Simulation summary

With r2SCAN meta-GGA, we obtain for Ti3W2Si3O (P63/mcm) a density of 8.42 g/cm3, an E_hull (compound itself excluded from the hull) of -3 meV/atom, an atomization energy per atom of 6.28 eV per atom and a density of states at the Fermi energy of 0.42 per eV per atom. Calculations on CaMg3Te4O12 (P-1) with r2SCAN meta-GGA yield a density of 5.26 g/cm3, an E_hull (compound itself excluded from the hull) of 66 meV/atom and an atomization energy per atom of 4.42 eV per atom. Calculations on Ca2N3 (C2/m) (nonmagnetic calculation) with r2SCAN meta-GGA yield a density of 2.71 g/cm3, an atomization energy per atom of 4.36 eV per atom and a density of states at the Fermi energy of 0.351 per eV per atom. Calculations on Zr2LaNaO6 (Pmc21) with r2SCAN meta-GGA yield a density of 5.45 g/cm3, an E_hull (compound itself excluded from the hull) of -3 meV/atom and an atomization energy per atom of 6.84 eV per atom. With r2SCAN+rVV10, we obtain for Al7RbO2N6 (Cmc21) a density of 3.56 g/cm3, an E_hull (compound itself excluded from the hull) of 61 meV/atom and an atomization energy per atom of 5.75 eV per atom. Calculations on SnZn26Te27 (Cm) with r2SCAN+rVV10 yield a density of 5.68 g/cm3, an E_hull (compound itself excluded from the hull) of 27 meV/atom and an atomization energy per atom of 2.60 eV per atom. With r2SCAN+U, we obtain for Cu31LaO48 (R3) a density of 6.21 g/cm3 and an E_hull (compound itself excluded from the hull) of 195 meV/atom. Calculations on Co7Ge4 (Cm) with r2SCAN meta-GGA yield a density of 8.73 g/cm3, an E_hull (compound itself excluded from the hull) of 117 meV/atom, an atomization energy per atom of 4.38 eV per atom and a density of states at the Fermi energy of 0.60 per eV per atom.